We ran PBEsol on TaFr2OCl5(100) (#107) (film thickness 10.6 Å) and found that its ionisation energy is 6.68 eV.

When a 2D sheet of MoCu2Cl6 is calculated with HISS, the ionisation energy is 7.52 eV.

We ran PBEsol on BiNa3O4(110) (#13) (film thickness 8.5 Å) (remark: doubtful: the cell's symmetry or starting geometry may have kept it from a lower structure) and found that its ionisation energy is 4.25 eV.

When ordered Na0.8Li0.2I(100) (#71) (film thickness 8.9 Å) is calculated with HSE06, the ionisation energy is 6.39 eV.